Simulation summary

crystal	method	remark	result
ScPt(111) deposited on hexagonal MoTe2(0001)	r²SCAN+rVV10	this method failed a lab check: work of separation	work of separation 0.986 J/m²
Aea2 Si2CN4(100) on R-3c GaF3(10-14)	r²SCAN+rVV10	-	work of separation 1.56 J/m²; shortest distance across 1.61 Å; interface dipole -1.32 eV
Fm-3m LiCl(100) on Pnma SrSnO3(010)	r²SCAN+rVV10	-	work of separation 0.750 J/m²; shortest distance across 1.83 Å; interface dipole 2.09 eV
P63/mmc NbSe2(0001) on P63mc AlN(10-10)	r²SCAN+rVV10	this method failed a lab check: work of separation	work of separation 0.781 J/m²
AlGaN2(100) [wurtzite (11-20)] deposited on TiS3(001)	r²SCAN+rVV10	-	work of separation 0.426 J/m²; shortest distance across 2.68 Å; interface dipole 0.487 eV
InSb(100) deposited on PbTe(100)	r²SCAN+rVV10	-	work of separation 0.680 J/m²; shortest distance across 3.15 Å; interface dipole 0.115 eV
LiTaO3(10−10) (lithium niobate type)/Au(111) interface	r²SCAN+rVV10	this method failed a lab check: a work of adhesion's change between two substrates	work of separation 0.580 J/m²; work of adhesion (at most twice the metal's surface energy) 0.581 J/m²; contact angle 122 degrees
Xe(110) deposited on YTaO4(11-1), lattice match 3	r²SCAN+rVV10	-	work of separation 0.138 J/m²; shortest distance across 3.45 Å; interface dipole -0.123 eV
Pm-3m CuAu3(110) on Fdd2 Ba3P4(010), fit 3	r²SCAN+rVV10	this method failed a lab check: work of separation	work of separation 1.49 J/m²
AlSb(110) deposited on trigonal SiO2(01-11)	r²SCAN+rVV10	-	work of separation 0.703 J/m²; shortest distance across 1.74 Å; interface dipole -0.372 eV
Ti-terminated CaTiO3(010) (orthorhombic perovskite type)/W(110) interface	r²SCAN+rVV10	this method failed a lab check: a work of adhesion's change between two substrates	work of separation 2.85 J/m²; work of adhesion (at most twice the metal's surface energy) 2.85 J/m²; contact angle 106 degrees
Ag2O(110) deposited on KErS2(10-14)	r²SCAN+rVV10	-	work of separation 1.33 J/m²; shortest distance across 2.10 Å; interface dipole 0.190 eV